Calculated properties

1. Ti2CN (No. 141), bound B–vacancy pair, with the vacancy on the N site,, B next to 6 Ti, one C atom moved from its own site to a site of N: DFT (r2SCAN) (remark: not checked against measurements) interstitial B–vacancy binding energy without zero-point correction (positive = attractive) 3.80 eV, interstitial B–vacancy binding energy including zero-point energy (positive = attractive) 3.83 eV
2. Ni2Al3 (No. 164), bound B–vacancy pair, with the vacancy on the Ni site,, B next to 8 Al and 3 Ni: DFT (r2SCAN) (remark: not checked against measurements; the lowest interstitial has a host atom off its site, which may take a high barrier to reach; in the undisturbed crystal it would dissolve less, bind to vacancies more strongly and perhaps move faster) interstitial B–vacancy binding energy without zero-point correction (positive = attractive) 1.34 eV, interstitial B–vacancy binding energy including zero-point energy (positive = attractive) 1.34 eV